## 4H-SiC (P6₃mc), vacancy-Al pair (V_C–Al_Si), 4H polytype, charge -2, Cs symmetry, local vibrational mode: the 3rd highest of 3, mostly of atoms other than the defect's Al, in a phonon gap
r2SCAN results
remark: its lab check passed, but had no case like this
¹²C→¹³C isotope shift of the harmonic frequency for one C atom 2.10 Å from the defect's Al: -12.2 cm⁻¹

## wurtzite GaN, N-N pair (Nᵢ–Nᵢ), charge +1, C1 symmetry, local vibrational mode: the highest of 7, shared by the defect's N and N
r2SCAN results
harmonic isotopic shift on replacing both ¹⁴N atoms of the defect with ¹⁵N: -38.7 cm⁻¹

## zincblende GaAs, O-O pair (O_As–O_As), charge +2, C2v symmetry, local vibrational mode: the 5th highest of 6, shared by the defect's O and O
r2SCAN results
¹⁶O → ¹⁸O isotope shift of the harmonic frequency (both defect O atoms substituted): -12.0 cm⁻¹

## diamond-cubic Ge, Li-Si pair (Liᵢ–Si_Ge), at the measured lattice, charge +1, C2v symmetry, local vibrational mode: the 4th highest of 6, shared by the defect's Si and Li
r2SCAN results
harmonic frequency shift on replacing the defect's ⁷Li with ⁶Li: 21.3 cm⁻¹
isotopic shift Δν in the harmonic approximation (³⁰Si relative to ²⁸Si at the Si atom of the defect): -1.9 cm⁻¹

## HfSiO₄ (I4₁/amd), vacancy-N pair (V_O–N_O), charge +3, C1 symmetry, local vibrational mode: the 2nd highest of 2, in a phonon gap
r2SCAN results
remark: its lab check passed, but had no case like this
Δω_harm (¹⁴N → ¹⁵N at the defect N): -17.5 cm⁻¹

## monoclinic ZrO₂ (P2₁/c), Ge-C pair (Ge_Zr–C_O), charge +4, at a 3-fold site of O, C1 symmetry, local vibrational mode: the highest of 3, mainly a stretch of O-C
r2SCAN results
remark: its lab check passed, but had no case like this
Δω_harm (¹²C→¹³C at defect C): -38.4 cm⁻¹
¹⁶O → ¹⁸O isotope shift of the harmonic frequency for an O atom 1.26 Å from the defect C atom: -28.8 cm⁻¹

## hexagonal La2O3 (P-3m1), N on O's site next to Zr on La's site, charge 0, at a 4-fold site of O, C3v symmetry, local vibrational mode: the 2nd highest of 2, mostly of atoms other than the defect's N
r2SCAN results
remark: its lab check passed, but had no case like this; may lie within the host's longitudinal optical band
Δω_harm (¹⁴N → ¹⁵N at the defect N): -2.0 cm⁻¹

## wurtzite ZnO (P63mc), N on O's site next to a vacancy of O, charge +1, Cs symmetry, local vibrational mode: the 2nd highest of 3 found about its light atoms
r2SCAN results
remark: its lab check passed, but had no case like this; may lie within the host's longitudinal optical band
Δω_harm (¹⁴N → ¹⁵N at the defect N): -15.2 cm⁻¹

## cuprite Cu₂O, H-N pair (Hᵢ–N_O), charge 0, Cs symmetry, local vibrational mode: the 2nd highest of 5, a bend or wag of H across its bond to N
r2SCAN results
remark: the structure may be metastable in r2SCAN
Δω_harm (¹⁴N → ¹⁵N at the defect N): -0.8 cm⁻¹

## zinc-blende GaP (F-43m), O on P's site next to O on P's site, charge -2, C1 symmetry, local vibrational mode: the highest of 5, mainly a stretch of Ga-O
r2SCAN results
remark: the cell may be too small
¹⁶O → ¹⁸O isotope shift of the harmonic frequency (both defect O atoms substituted): -31.1 cm⁻¹

## θ-Al₂O₃ (C2/m), H-vacancy pair (Hᵢ–V_Al), charge -2, Cs symmetry, local vibrational mode: the only one, mainly a stretch of O-H
r2SCAN results
Δω_harm (H→D at the defect): -1002.3 cm⁻¹
harmonic frequency ratio r = ω(H)/ω(D) for deuterium substitution of the defect's hydrogen: 1.374
¹⁶O → ¹⁸O isotope shift of the harmonic frequency for an O atom 0.97 Å from the defect H atom: -11.7 cm⁻¹

## ordered Hf₀.₅Zr₀.₅O₂ (Pc), Si-C pair (Si_Hf–C_O), polar orthorhombic phase, Hf and Zr in alternate (001) planes, charge +2, at a 4-fold site of O, C1 symmetry, local vibrational mode: the 3rd highest of 3, shared by the defect's Si and C
r2SCAN results
remark: its lab check passed, but had no case like this; may lie within the host's longitudinal optical band
Δω_harm (¹²C→¹³C at defect C): -14.9 cm⁻¹
isotopic shift Δν in the harmonic approximation (³⁰Si relative to ²⁸Si at the Si atom of the defect): -3.3 cm⁻¹
¹⁶O → ¹⁸O isotope shift of the harmonic frequency for an O atom 1.44 Å from the defect C atom: -13.0 cm⁻¹